Calculated properties

Crystal, System, Theory, Remark, Minimum E_seg with respect to an equivalent bulk RuAl site (negative if bound) [eV]
S on the Ru site at the Σ3 (111)[1-10] symmetric tilt grain boundary of CsCl-type RuAl, with 1.62 solute atoms per square nanometre, DFT-PBEsol, not checked against measurements, -1.39